DFT results

low-density amorphous InGaZnO₄ (5.53 g/cm³), O atom (bonded to 2 In, 1 Ga and 1 Zn; 3.26 Å from the defect) at interstitial H (charge -1; as a hydroxyl; nearest metals Ga at 2.4 Å, In at 2.8 Å, In at 2.8 Å, Ga at 2.9 Å and Zn at 2.9 Å)
functional: DFT-r2SCAN
remark: not checked against measurements; a learned potential made the glass; it may ionize in a larger cell; metals trap two of the electrons, and in HSE06 such forms are almost never as stable as charge +1; includes a lasting rearrangement of the glass; without the cell's charged background, about 0.2 eV higher per unit of positive charge; with the core hole its sign may differ
initial-state O 1s binding-energy shift (relative to its element's mean in the defect-free film): 0.21 eV
initial-state O 1s binding-energy shift (relative to the same atom without the defect): 0.19 eV

the reaction Si3H8* → SiH3SiH2* + SiH3* on Si-terminated NbSi2(10-12)
functional: harmonic transition-state theory on r²SCAN+rVV10//rev-vdW-DF2
remark: the same calculation in rev-vdW-DF2 missed its lab check on barriers; it probably has a faster way to split; no saddle was found on the path
log10 of the forward rate constant in s⁻¹ (200 °C): 13.0
log10 of the forward rate constant in s⁻¹ (300 °C): 13.1
log10 of the forward rate constant in s⁻¹ (400 °C): 13.1
log10 of the backward rate constant in s⁻¹ (300 °C, per site at unit coverages): 4.0
log10 of the reaction probability per collision from the gas (300 °C): 0.0